Calculated properties

When the (010) surface of Ge₂N₂O (Cmc2₁) (11.6 Å thin film) is calculated with PBE+D3, the calculated minimum direct band gap is 1.782 eV.

We ran PBE on the (11-20) surface of TiSiC2 (R3m) (6.3 Å film) and found that its calculated minimum direct band gap is 0.870 eV.

When Li2CdZnP2 (R3m) is calculated with WC, the calculated minimum direct band gap is 0.981 eV.

We ran PBE on the (100) surface of ordered InP₀.₅As₀.₅ (Pmn2₁) (4.3 Å thin film) and found that its calculated minimum direct band gap is 1.689 eV.